Within DFT (PBE), Nb₂AlC MAX phase(112̄0) [P6₃/mmc] (7.8 Å thick layer) is found to have an E_surf of 2.60 J m⁻².

A tin-for-titanium substitution in corundum-type Ti₂O₃ [R3̄c] (with 6.25% tin) was studied in GFN1-xTB (tight binding), where its DOS within ~0.4 eV of E_F equals 1.272 states/eV per atom.

Within r2SCAN meta-GGA, hcp Lu(112̄0) (6.9 Å thick layer) is found to have a DOS within ~0.2 eV of E_F of 1.744 states/eV per atom.

Within DFT (PBE), a (110) film of MgTiAgTl (about 10 Å thick, with Ga for the outermost Tl) is found to have a ⟨d_NN⟩ of 2.818 angstrom, a thickness between the outermost atoms of 7.535 angstrom and a substituent–host NN distance in the slab of 2.746 angstrom.